First-principles data

* griceite (LiF): SCAN calculated smallest direct gap 10.07 eV; vs measured: band gap = 13.7 eV (single crystal, direct)